First-principles data

Formula & System & Functional & Remark & Result \\
\hline
reaction MoCl5* + Si* → MoCl4* + SiCl* on Si-terminated hexagonal MoSi2(10-11) & - & optB88-vdW//rev-vdW-DF2 & the same calculation in rev-vdW-DF2 missed its lab check; the surface itself rearranges & E_a relative to separately adsorbed reactants 1.13 eV \\
H-covered AlN(0001)-(2×2) surface with N adatoms & reaction SiH4(g) + H* → SiH3* + H2(g) (exchange with a surface group; the molecule's H atom bonds to the surface group's H atom, and the rest of the molecule stays on the surface) at a surface N adatom, slab model with a 1.00 nm² lateral cell & rev-vdW-DF2//r2SCAN+rVV10 & not checked against measurements & activation barrier from the adsorbed state 2.57 eV; relative energy of the transition state (zero = separated reactants) 2.34 eV; E_a,overall incl. desorption (largest energy increase from any state to a later one) 2.57 eV \\
one CO molecule on free-standing pristine graphene & - & HSE06-D3(BJ) on r2SCAN+rVV10 geometries & r2SCAN+rVV10 missed its lab check on the few such cases measured & physisorption energy E_phys (negative if exothermic) -0.136 eV \\
bond scission of adsorbed CH₃O that gives CH₃* and O* on molybdenum (111) & - & RPBE//rev-vdW-DF2 & not checked against measurements & Δ_rE for separately adsorbed species -0.76 eV \\
wurtzite GaN with Zn on 16.7% of the cation sites and Ti on 16.7% of the cation sites & stress-free, one quasi-random Ga32Zn8Ti8N48 cell & HSE & the same calculation in r2SCAN+rVV10 missed its lab check & ion-clamped dielectric constant perpendicular to c 5.65; electronic contribution-only relative permittivity ε_∞,33, 3 ∥ c 5.83 \\
gas-phase ion-pair formation e⁻ + LaCl3(NCMe) → LaCl3⁻ + MeCN⁺ + e⁻ & NCMe: acetonitrile & B2GP-PLYP-D3(BJ)//ωB97X-D3(BJ) & not checked against measurements & 0 K thermochemical limit for the reaction 11.83 eV \\
calcium-doped HfO₂ in the polar Pca2_1 phase, Ca on 3.12% of cation sites with compensating V_O on 1.56% of O sites & ε_biax = -2%, (001) film, one Hf₃₁CaO₆₃ SQS, monodomain, axes: 1 long, 3 along P (P = 0 in fluorite) & GGA-PBEsol & not checked against measurements & elastic stiffness C11 437 GPa; elastic stiffness C22 389 GPa; elastic stiffness C33 412 GPa; elastic stiffness C23 148 GPa; elastic stiffness C13 144 GPa; elastic stiffness C12 195 GPa \\
O-vacancy defect in a-In-Ga-Zn-O of metal composition In:Ga:Zn = 2:1:1 (atomic) & number of atoms: 171, sample index: 2, Fermi level: CBM, reference: ½O₂ & HSE06 (relaxed in HSE06) & a learned potential made the glass; not checked against measurements; corrected for the glass's own relaxation & E_f + E_m (lowest formation energy, long-range migration barrier), q = +2 3.03 eV \\
Ta(NH2)Cp2 adsorbed on N-terminated ε-TaN(10-11) & - & rev-vdW-DF2 & this method missed its lab check & reaction energy to form it from solid tantalum and gaseous CH₄, NH₃ and H₂ 7.06 eV \\
gaseous POF3 & name: phosphoryl fluoride & binary-encounter-Bethe (BEB) theory on Hartree-Fock orbitals with an ωB97M-V threshold & not checked against measurements & total electron-impact ionization cross section at 15 eV 0.153 Å²; total electron-impact ionization cross section at 20 eV 0.665 Å²; total electron-impact ionization cross section at 30 eV 2.38 Å²; total electron-impact ionization cross section at 50 eV 4.57 Å²; total electron-impact ionization cross section at 70 eV 5.57 Å²; total electron-impact ionization cross section at 100 eV 6.07 Å² \\
gas-phase reaction NbF4(OH) → NbF4 + OH & - & a collision-limit estimate on ωB97M-V//PBE0-D3(BJ) & not checked against measurements & log10 of the upper-bound first-order rate constant (s⁻¹) in the high-pressure limit at 200 °C -27.5; log10 of the upper-bound first-order rate constant (s⁻¹) in the high-pressure limit at 300 °C -19.6; log10 of the upper-bound first-order rate constant (s⁻¹) in the high-pressure limit at 400 °C -14.0 \\
amorphous SiO₂ with 4.1 OH groups/nm² & C atom (in a molecule with no bond to the surface; bonded to H, 2 C and Co; one of 5 alike) of intact adsorbed CoCp(CO)2, surface concentration Γ = 0.69 nm⁻² & HSE06 ΔSCF on r2SCAN+rVV10 geometries & its lab check passed, but had no case like this; one small patch, and a learned potential made the glass; the surface is metastable, as it has a lower form & binding energy E_b of the carbon 1s level with respect to the vacuum level of the surface without adsorbates (calibrated to one measured line) 290.27 eV \\
hydroxylated α-Al2O3(0001), with 15.3 bridging OH per nm² & F atom (bonded to Sn; accepting 2 H bonds from O; one of 2 alike) of intact adsorbed SnF4, coverage 0.73 per nm² & HSE06 ΔSCF on r2SCAN+rVV10 geometries & not checked against measurements; at best metastable, as a reacted form is lower; a bond of the surface opens & ΔBE(F 1s) vs. F bonded to Sn in SnF₄(g) -4.60 eV \\
perovskite SrZrO3 & (111) film at +2% biaxial strain, space group P21/c & DD-PBE0 on r2SCAN+rVV10 geometries & not checked against measurements & computed E_gap 5.6 eV \\
nitrogen substituting for oxygen in amorphous InGaZnO₄ generated with a cooling rate of 270 K/ps & original O coordination: 1 Ga at 1.83 Å, 1 Zn at 2.02 Å, 2 In at 2.14 and 2.21 Å, electron chemical potential at the CBM, referred to half a molecule each of N₂ and O₂ & HISS & a learned potential made the glass; not checked against measurements, and a related check on crystals missed; a single hole may be bound too weakly; one site in one model & defect formation energy, q = 0 5.26 eV \\
bare Cu(111) & ordered monolayer of the carboxylic acid C3H6O2 (R-COOH → RCOO* + ½ H2, R = ethyl), 5.21 molecules per nm², 2 per cell & BEEF-vdW on rev-vdW-DF2 geometries & this kind of calculation missed its lab check; such changes were mostly too negative & Φ_coated − Φ_uncoated -0.85 eV \\
Ru(0001) surface with a monolayer of hydrogen adsorbed at fcc hollow sites & Cl atom (bonded to 3 Ru of the surface) of reacted Cl2 (split into 2 × Cl (on Ru)), surface concentration Γ = 0.99 nm⁻² & PBEsol ΔSCF on r2SCAN+rVV10 geometries & not checked against measurements; other products may be lower & change in Cl 2p3/2 binding energy from that of Cl bonded to Cl in Cl₂ vapour, after adding the surface's pre-adsorption work function -4.11 eV \\
isolated neutral Br–Mo diatomic system & lowest-energy state found, separate α and β spatial orbitals & scalar-relativistic ωB97M-V & unlike r2SCAN's & net number of unpaired spins at a separation of 0.3 Å 1; net number of unpaired spins at a separation of 1.5 Å 3; net number of unpaired spins at a separation of 1.6 Å 3 \\
decomposition of chemisorbed or physisorbed AlH₃Cl to surface-bound AlH₃ and Cl on Al/Sc-terminated Al₃Sc(111) & - & rev-vdW-DF2 & - & stretched Al-Cl bond length in the TS geometry (bond breaking) 2.39 angstrom; transition-state imaginary-mode wavenumber with immobile slab atoms, sign dropped 79 1/cm; net atomic Bader charges summed over the adsorbate in the transition state -1.04 e; ZPVE correction to the forward barrier height -0.01 eV \\
the reaction SiHN(CH3)2* → N(CH3)2* + SiH* on Si-terminated CoSi2(111) & - & optB88-vdW//rev-vdW-DF2 & not checked against measurements & Δ_rE for separately adsorbed species 0.15 eV \\
electron-induced loss of a singly charged fluorine cation from gas-phase RuF(NH₂) leaving neutral Ru(NH₂) and 2 free electrons & - & PBE0-D3(BJ)//ωB97X-D3(BJ) & not checked against measurements & 0 K thermochemical limit for the reaction 22.37 eV \\
gaseous SnCl2Br & name: bromodichlorotin & ωB97X-D3(BJ) & - & E_ZPE 0.082 eV \\
H-terminated Si(110) except at the reaction site & reaction SnH3* → SnH* + H2(g) (elimination from an adsorbed fragment; the group's H leaves with one of its own H atoms) at two bonded surface atoms (Si-SnH3 and Si-H), slab model with a 1.25 nm² lateral cell & rev-vdW-DF2//r2SCAN+rVV10 & not checked against measurements; the surface rearranged as it relaxed & reaction energy with products at infinite separation 0.34 eV; energy change of reaction up to the adsorbed products 0.26 eV; energy of desorption of the gaseous product 0.08 eV \\
a-In–Ga–Zn–O with cation ratio In:Ga:Zn = 4:2:3 & O atom (bonded to 2 In and 1 Zn; 3.08 Å from the defect) at interstitial H (charge -1; as H on metal; nearest metals In at 1.9 Å, Ga at 2.0 Å, Ga at 2.1 Å, Ga at 2.8 Å and Zn at 3.4 Å) & r²SCAN & not checked against measurements; a learned potential made the glass; usually not the lowest form at this charge; without the cell's charged background, about 0.2 eV higher per unit of positive charge; with the core hole its sign may differ & O 1s BE shift (initial state only) vs. mean O BE of the defect-free film -1.09 eV; defect-induced initial-state shift in the O 1s binding energy of the same atom -0.27 eV \\
amorphous In-Ga-O with In:Ga = 3:1 & O atom (bonded to 3 In at 2.06 to 2.11 Å) (the higher in coupling of 2 such), defect-free quenched configuration #2 & HSE06 on r2SCAN geometries & such values missed their lab check; a learned potential made the glass & oxygen-17 quadrupolar coupling C_Q 5.85 MHz \\
gas-phase ion-pair formation e⁻ + AlH2(NMe3) → AlH2⁻ + NMe3⁺ + e⁻ & - & B2GP-PLYP-D3(BJ)//ωB97X-D3(BJ) & not checked against measurements & 0 K thermochemical limit for the reaction 7.96 eV \\
bare W(110) & (cyclopentadienyl)tris(dimethylamido)hafnium adsorbed on a full inhibitor layer of N,N-dimethylaniline (bound by PhNMe2 → C8H10N* + ½ H2; 2.0 per nm²), 1.48 nm² cell & optB88-vdW//r2SCAN+rVV10 & not checked against measurements & ΔE_ads for the molecularly adsorbed state (negative = stable) -1.10 eV \\
a-In–Ga–Zn–O with cation ratio In:Ga:Zn = 1:1:4 & O atom (bonded to 1 In and 4 Zn; to 1 In and 3 Zn without the defect; 2.76 Å from the defect) at an O vacancy holding two H (charge +2; as one H on metal and a hydroxyl; the missing O was bonded to 1 In and 3 Zn; nearest metals Zn at 1.9 Å, Zn at 2.0 Å, Zn at 2.4 Å, In at 2.6 Å and Ga at 3.1 Å) & r²SCAN & such values missed their lab check; a learned potential made the glass & oxygen-17 quadrupolar coupling C_Q 3.60 MHz; asymmetry η_Q of the quadrupole coupling tensor 0.45 \\
the gas-phase reaction Ru(CO)3 → Ru(CO)2 + CO & - & PBE0-D3(BJ) & - & r(Ru-C), leaving ligand, reactant geometry 1.918 angstrom; total WMBO to the leaving ligand 0.94; relaxed bond stiffness (inverse compliance) of the bond being cleaved 229 N/m; Σq_Bader over the atoms of the leaving ligand, reactant state -0.20 e; ΔE_elec for dissociation into unrelaxed fragments 203 kJ mol⁻¹ \\
monoclinic (P21/c) HfO2 with Y on 12.5% of the cation sites and Ta on 12.5% of the cation sites & stress-free, one quasi-random Hf24Y4Ta4O64 cell & r2SCAN+rVV10 & - & mean net Bader charge of Y 2.23 e; mean net Bader charge of Hf 2.72 e; mean net Bader charge of Ta 3.03 e; mean net Bader charge of O -1.35 e \\
gas-phase elimination of an atomic chlorine anion from OsO₂Cl₂⁻ to leave OsO₂Cl & - & ωB97M-V//ωB97X-D3(BJ) & not checked against measurements & dissociation energy at 0 K 1.81 eV \\
amorphous Si3N4 with 4.3 NH2 and 4.3 NH per nm², carrying the product of Ru(chd)(CO)3 → Ru(chd)(CO)2* + CO & reaction Ru(chd)(CO)2* + H2 → Ru(chd)(CO)2(H2) (which leaves the surface), 1.16 nm² of surface per supercell & r2SCAN+rVV10 & not checked against measurements; its edge-sharing tetrahedra may be unusually reactive; one patch of a glass that a learned potential made; the slab has a lower form & E_a from the adsorbed state 0.85 eV; ΔE_TS (vs. separated reactants) 0.66 eV; reaction energy before product desorption, relative to the separated reactants 0.12 eV; net reaction energy with reactants and products at infinite separation 0.78 eV; energy required to desorb the gaseous product 0.67 eV \\